DFT results

When a (100)-oriented surface of Rb2Cd2BrCl5 in #26 is calculated with r2SCAN+rVV10, the surface energy σ is 0.30 J/m2.